Calculated properties

thermal ALD cycle Mo(CO)6 → purge → SiH3Cl → purge for Mo5Si3 on the Si-terminated (110) surface of Mo5Si3, doses: 10 Pa for 2 s then 100 Pa for 10 s, with 5 s purges by a mean-field microkinetic model on RPBE//rev-vdW-DF2 (worse than guessing on published processes) (remark: this model missed its lab check; growth from the precursor alone may be false; the model has no sink for the precursor's carbon, so any that stays limits growth; some by-products' volatility is assumed; no growth of Mo5Si3; that may be false, as this functional puts deposition too far uphill) -> net Mo atom uptake per ALD cycle at 100 °C 0.00 atoms/nm², net Si atom uptake per ALD cycle at 100 °C 0.00 atoms/nm², net Mo atom uptake per ALD cycle at 200 °C 0.00 atoms/nm², net Si atom uptake per ALD cycle at 200 °C 0.00 atoms/nm², net Mo atom uptake per ALD cycle at 300 °C 0.00 atoms/nm², net Si atom uptake per ALD cycle at 300 °C 0.00 atoms/nm²
thermal ALD of MoSi2 on Si-terminated hexagonal MoSi2(10-11) from Mo(N(CH3)2)4, then Si3H8, doses: 10 Pa for 2 s then 100 Pa for 10 s, with 5 s purges by a mean-field microkinetic model on optB88-vdW//rev-vdW-DF2 (worse than guessing on published processes) (remark: this model missed its lab check; growth from the precursor alone may be false; the model has no sink for the precursor's carbon, so any that stays limits growth; saturation is unsure, as dense layers rebuild the surface; unlimited, CVD-like growth from an endless supply of gas, with solid Si3N4 favoured) -> net Mo atom uptake per ALD cycle at 100 °C 10 atoms/nm², net Si atom uptake per ALD cycle at 100 °C 21 atoms/nm²
thermal ALD of Mo on Mo(110) from Mo(C6H6)2, then H2, doses: 10 Pa for 2 s then 100 Pa for 10 s, with 5 s purges by a mean-field microkinetic model on RPBE//rev-vdW-DF2 (worse than guessing on published processes) (remark: this model missed its lab check; the model has no sink for the precursor's carbon, so any that stays limits growth; self-limited growth, with solid Mo2C favoured; growth that counts as self-limited may still rise with the dose) -> net Mo atom uptake per ALD cycle at 200 °C 2.9 atoms/nm²